Calculated properties

CoGd2O14Po2S2 in P-1 by r²SCAN+U → cobalt site moment 2.58 Bohr magnetons
IrMnMoSi in F-43m by r²SCAN → molybdenum site moment -0.81 Bohr magnetons, manganese site moment 3.03 Bohr magnetons, iridium site moment 0.04 Bohr magnetons
Sr2ZnRhO5 in Cmc21 by r²SCAN → rhodium site moment 0.49 Bohr magnetons
BCaFeN in P4/nmm by r²SCAN → calcium site moment -0.03 Bohr magnetons, iron site moment 2.28 Bohr magnetons, boron site moment -0.03 Bohr magnetons
CuNi2Pd3 in P4/mmm by r²SCAN → nickel site moment 1.00 Bohr magnetons
TlPu(AsO4)2 in C2/m by r²SCAN+U → plutonium site moment 2.79 Bohr magnetons
Co2GeNi8 in C2/m by r²SCAN → cobalt site moment 2.03 Bohr magnetons
CaEu2Te3 in P-3m1 by r²SCAN+rVV10 → europium site moment 6.89 Bohr magnetons
Br2Cu3O4Ra2 in I4/mmm by r²SCAN+U → oxygen site moment 0.08 Bohr magnetons
NiO8S2Tl in C2/m by r²SCAN+U → nickel site moment 1.47 Bohr magnetons
Fe8HfSc3 in R3m by r²SCAN → hafnium site moment -0.75 Bohr magnetons
Ce3N2Te2 in C2/m by r²SCAN → nitrogen site moment -0.05 Bohr magnetons
C11H12CuMoN2O9P2 in P-1 by r²SCAN+rVV10 → copper site moment 0.68 Bohr magnetons
BaCl8Na2Np in P2/m by r²SCAN+U → neptunium site moment 2.87 Bohr magnetons
CrMnIrGe in F-43m by r²SCAN → chromium site moment -2.47 Bohr magnetons, manganese site moment 3.74 Bohr magnetons, iridium site moment 0.33 Bohr magnetons, germanium site moment 0.09 Bohr magnetons
Cl9K3LiMn2 in P-3m1 by r²SCAN+U → manganese site moment 4.18 Bohr magnetons
At2Eu2S in R-3m by r²SCAN+rVV10 → europium site moment 6.85 Bohr magnetons, sulfur site moment -0.07 Bohr magnetons, astatine site moment -0.04 Bohr magnetons
Sc3Y in P-6m2 by r²SCAN → yttrium site moment 0.34 Bohr magnetons
PaSnN in P4/nmm by r²SCAN → protactinium site moment 0.39 Bohr magnetons
F6NaRuTl2 in Fm-3m by r²SCAN → fluorine site moment 0.00 Bohr magnetons
Cl6MnRbSe in P1 by r²SCAN+U+rVV10 → manganese site moment 3.73 Bohr magnetons
Cr8HfNb3 in P3m1 by r²SCAN → hafnium site moment 0.05 Bohr magnetons
As4Ca2Ni3Ru in P-4m2 by r²SCAN → ruthenium site moment 0.27 Bohr magnetons
Cl4CuRb2 in Cmce by r²SCAN+rVV10 → copper site moment 0.59 Bohr magnetons